{"formula": "Cs2 F6 Hf1", "sg": "P-3", "case": "neutral Cs vacancy, 27 atoms/cell", "xc": "DFT-PBEsol", "total spin magnetic moment of the cell [μB]": 1, "largest single-site spin moment (m_max) [μB]": 0.092}
{"formula": "Al4 Cd1 O8 Zn1", "sg": "F-43m", "case": "Cd-site In, 1-in-4 replacement", "xc": "DFT-PBE", "remark": "doubtful", "total spin magnetic moment of the cell [μB]": 0.405, "largest single-site spin moment (m_max) [μB]": 0.046}
{"formula": "N4 Sn3", "sg": "P31c", "case": "neutral N vacancy (site 4 of 4), 28 atoms/cell", "xc": "LAK", "remark": "doubtful", "total spin magnetic moment of the cell [μB]": 0.185, "largest single-site spin moment (m_max) [μB]": 0.028}
{"formula": "N1 Y1", "sg": "P6_3/mmc", "case": "N-site O, 1-in-24 replacement", "xc": "DFT-PBEsol", "remark": "doubtful", "total spin magnetic moment of the cell [μB]": 0.287, "largest single-site spin moment (m_max) [μB]": 0.004}
{"formula": "In2 S1 Se1", "sg": "P-6m2", "case": "Se-site Bi, 1-in-8 replacement", "xc": "PBE+D3", "remark": "doubtful: the moment doesn't fit the electron count, so bands are partly filled on this k-mesh", "total spin magnetic moment of the cell [μB]": 0.556, "largest single-site spin moment (m_max) [μB]": 0.230}
{"formula": "Ta3VO10", "sg": "Amm2", "case": "Mo substituting for Ta (site 3 of 3), 1 in 9", "xc": "DFT-r2SCAN", "total spin magnetic moment of the cell [μB]": 1}
{"formula": "elpasolite Cs2NaLaCl6", "sg": "Fm-3m", "case": "Sr substituting for Na, 1 in 4", "xc": "PBE0@PBE", "remark": "doubtful: differences from other cells or methods may come from unequal k-meshes, smearings or other settings", "total spin magnetic moment of the cell [μB]": 0.990, "largest single-site spin moment (m_max) [μB]": 0.078}
{"formula": "Al1 F6 Ga1", "sg": "R-3", "case": "neutral interstitial F, 32 atoms/cell", "xc": "DFT-PBE", "remark": "doubtful", "total spin magnetic moment of the cell [μB]": 1}
{"formula": "Hg1 Mg2 S2 Se1", "sg": "P3m1", "case": "Se-site Bi, 1-in-4 replacement", "xc": "PBEsol+D3", "remark": "doubtful: the moment doesn't fit the electron count, so bands are partly filled on this k-mesh", "total spin magnetic moment of the cell [μB]": 0.540, "largest single-site spin moment (m_max) [μB]": 0.093}
{"formula": "Fe1 I1 P1", "sg": "Pmn2_1", "case": "neutral P vacancy, 24 atoms/cell", "xc": "DFT-PBEsol", "remark": "doubtful: the moment doesn't fit the electron count, so bands are partly filled on this k-mesh", "total spin magnetic moment of the cell [μB]": 0.852, "largest single-site spin moment (m_max) [μB]": 0.346}
{"formula": "SnGeSiN4", "sg": "Pm", "case": "neutral Ge vacancy (site 1 of 2), 28-atom cell", "xc": "DFT-PBEsol", "remark": "doubtful", "total spin magnetic moment of the cell [μB]": 4, "largest single-site spin moment (m_max) [μB]": 0.563}
{"formula": "La1 Nb2 O8 Y1", "sg": "C2", "case": "Nb-site Re (site 2 of 2), 1-in-4 replacement", "xc": "DFT-r2SCAN", "total spin magnetic moment of the cell [μB]": 2, "largest single-site spin moment (m_max) [μB]": 1.505}
{"formula": "B4 Ga2 Ge1 P5", "sg": "Cm", "case": "middle impurity pair", "xc": "RPBE+D3", "remark": "doubtful", "total spin magnetic moment of the cell [μB]": 0.486, "largest single-site spin moment (m_max) [μB]": 0.053, "binding energy E_b of the defect pair (negative for attraction) [eV]": -0.697}
{"formula": "La1 O8 Si2 Ta1", "sg": "I-4m2", "case": "neutral La vacancy, 48 atoms/cell", "xc": "LAK", "total spin magnetic moment of the cell [μB]": 3, "largest single-site spin moment (m_max) [μB]": 0.268}
{"formula": "O6 Th1 Ti2", "sg": "C2/c", "case": "Ti-site Mn, 1-in-8 replacement", "xc": "DFT-r2SCAN", "total spin magnetic moment of the cell [μB]": 3, "largest single-site spin moment (m_max) [μB]": 2.470}
{"formula": "O6 Sr2 Ti1 Zr1", "sg": "I4/m", "case": "Zr-site Nb, 1-in-4 replacement", "xc": "DFT-PBEsol", "remark": "doubtful", "total spin magnetic moment of the cell [μB]": 0.254, "largest single-site spin moment (m_max) [μB]": 0.029}
{"formula": "Sc2AlN3", "sg": "Immm", "case": "Hg substituting for Al, under -1.5% of biaxial strain in the (001) plane ({110} on the underlying cubic axes), 1 in 5", "xc": "mBJ", "remark": "doubtful", "total spin magnetic moment of the cell [μB]": 1}
{"formula": "K2 Ni1 O2", "sg": "I4/mmm", "case": "neutral K vacancy, 25-atom supercell at -1% (001) epitaxial strain", "xc": "r2SCAN+rVV10", "total spin magnetic moment of the cell [μB]": 11, "largest single-site spin moment (m_max) [μB]": 1.368}
{"formula": "KAlSeTe", "sg": "Fmmm", "case": "Pb substituting for Al, 1 in 8", "xc": "DFT (LDA)", "remark": "doubtful", "total spin magnetic moment of the cell [μB]": 0.072, "largest single-site spin moment (m_max) [μB]": 0.015}
{"formula": "Ga1 In1 S2", "sg": "P-6m2", "case": "neutral Ga vacancy, 32 atoms/cell", "xc": "DFT (LDA)", "remark": "doubtful", "total spin magnetic moment of the cell [μB]": 0.480, "largest single-site spin moment (m_max) [μB]": 0.070}
{"formula": "Cd4 Mn1 Te5", "sg": "I-4", "case": "neutral Te vacancy (next to 4 Cd), 30 atoms/cell", "xc": "DFT-PBEsol", "total spin magnetic moment of the cell [μB]": 15, "largest single-site spin moment (m_max) [μB]": 4.183}
{"formula": "L12 MnNi3", "sg": "Pm-3m", "case": "Co substituting for Mn, 1 in 8", "xc": "DFT-PBEsol", "total spin magnetic moment of the cell [μB]": 39.68, "largest single-site spin moment (m_max) [μB]": 3.311}
{"formula": "kyanite (Al2SiO5)", "sg": "P-1", "case": "Al-site Mg (site 2 of 4), 1-in-8 replacement", "xc": "PBE+D4", "remark": "doubtful: the moment doesn't fit the electron count, so bands are partly filled on this k-mesh", "total spin magnetic moment of the cell [μB]": 0.816, "largest single-site spin moment (m_max) [μB]": 0.128}
{"formula": "Al2PAs", "sg": "R3m", "case": "neutral Al vacancy (next to 3 As and 1 P), 52-atom cell", "xc": "DFT (LDA)", "remark": "doubtful", "total spin magnetic moment of the cell [μB]": 0.270, "largest single-site spin moment (m_max) [μB]": 0.054}
{"formula": "Hf1 O8 Si2 Sn1", "sg": "I-4m2", "case": "Si-site Al (site 1 of 2), 1-in-6 replacement", "xc": "DFT-PBE", "remark": "doubtful", "total spin magnetic moment of the cell [μB]": 0.426, "largest single-site spin moment (m_max) [μB]": 0.040}
{"formula": "Al1 Cl6 Sc1", "sg": "R-3", "case": "Al-site Hg, 1-in-4 replacement", "xc": "DFT-PBE", "total spin magnetic moment of the cell [μB]": 1, "largest single-site spin moment (m_max) [μB]": 0.081}
{"formula": "Ga1 Lu3 O6", "sg": "R-3", "case": "neutral Ga vacancy (site 2 of 2), 40 atoms/cell", "xc": "DFT-r2SCAN", "total spin magnetic moment of the cell [μB]": 3, "largest single-site spin moment (m_max) [μB]": 0.269}
{"formula": "WMo3S8", "sg": "P-6m2", "case": "neutral W interstitial, 48-atom cell", "xc": "optB86b-vdW", "remark": "doubtful: the moment doesn't fit the electron count, so bands are partly filled on this k-mesh", "total spin magnetic moment of the cell [μB]": 1.503, "largest single-site spin moment (m_max) [μB]": 1.241}
{"formula": "Mg3 O4 Zn1", "sg": "Pm-3m", "case": "Mg-site Ga, 1-in-12 replacement", "xc": "vdW-DF", "remark": "doubtful", "total spin magnetic moment of the cell [μB]": 0.379, "largest single-site spin moment (m_max) [μB]": 0.106}
{"formula": "Ga1 In1 S1 Se1", "case": "In-site Cd in a sheet, 1-in-9 replacement", "xc": "DFT-PBE", "remark": "doubtful: the moment doesn't fit the electron count, so bands are partly filled on this k-mesh", "total spin magnetic moment of the cell [μB]": 0.596, "largest single-site spin moment (m_max) [μB]": 0.070}
{"formula": "MgCdTe2", "sg": "R3m", "case": "V substituting for Cd, 1 in 7", "xc": "DFT-PBE", "remark": "doubtful", "total spin magnetic moment of the cell [μB]": 3.001, "largest single-site spin moment (m_max) [μB]": 2.497}
{"formula": "As3 Ga4 Sb1", "sg": "P3m1", "case": "neutral Sb vacancy, 32 atoms/cell", "xc": "DFT (LDA)", "remark": "doubtful", "total spin magnetic moment of the cell [μB]": 0.316, "largest single-site spin moment (m_max) [μB]": 0.069}